Calculated properties

cyclo[CH2CH2CH2CH2CH2] on D0₂₃ ZrAl3(110) with Al termination
functional: detailed balance with unit sticking on rev-vdW-DF2
remark: this method missed its lab check on binding energies
desorption rate constant at 200 °C, log10(k/s⁻¹): 11.7
desorption rate constant at 300 °C, log10(k/s⁻¹): 12.3
desorption rate constant at 400 °C, log10(k/s⁻¹): 12.7

CHCCHCCF2 adsorbed on Al/Cu-terminated θ-CuAl2(101)
functional: detailed balance with unit sticking on RPBE//rev-vdW-DF2
remark: the same calculation in rev-vdW-DF2 missed its lab check on binding energies
desorption rate constant at 200 °C, log10(k/s⁻¹): 1.4
desorption rate constant at 300 °C, log10(k/s⁻¹): 4.7
desorption rate constant at 400 °C, log10(k/s⁻¹): 6.9

cyclo[CH2CH2CH2CH2CH2] on Si/Ti-terminated (131)-oriented TiSi2 (C54 structure type, axes chosen so that a < b < c)
functional: detailed balance with unit sticking on optB88-vdW//rev-vdW-DF2
remark: the same calculation in rev-vdW-DF2 missed its lab check on binding energies
desorption rate constant at 200 °C, log10(k/s⁻¹): 8.5
desorption rate constant at 300 °C, log10(k/s⁻¹): 9.9
desorption rate constant at 400 °C, log10(k/s⁻¹): 10.8

Cu(acac)2 adsorbed on Al/Cu-terminated η2-CuAl(001) (axes b < c < a), acac: acetylacetonate
functional: detailed balance with unit sticking on rev-vdW-DF2
remark: this method missed its lab check on binding energies
desorption rate constant at 200 °C, log10(k/s⁻¹): -28.3
desorption rate constant at 300 °C, log10(k/s⁻¹): -20.1
desorption rate constant at 400 °C, log10(k/s⁻¹): -14.5

Al(CH2CHCH2)I2 adsorbed on Al-terminated Ni2Al3(10-11)
functional: detailed balance with unit sticking on r²SCAN+rVV10//rev-vdW-DF2
remark: the same calculation in rev-vdW-DF2 missed its lab check on binding energies
desorption rate constant at 200 °C, log10(k/s⁻¹): -16.1
desorption rate constant at 300 °C, log10(k/s⁻¹): -9.9
desorption rate constant at 400 °C, log10(k/s⁻¹): -5.6

SiCl3I on a NiSi(010) surface terminated by both Ni and Si atoms (indexed with b < a < c)
functional: detailed balance with unit sticking on r²SCAN+rVV10//rev-vdW-DF2
remark: the same calculation in rev-vdW-DF2 missed its lab check on binding energies
desorption rate constant at 200 °C, log10(k/s⁻¹): 10.0
desorption rate constant at 300 °C, log10(k/s⁻¹): 11.1
desorption rate constant at 400 °C, log10(k/s⁻¹): 11.8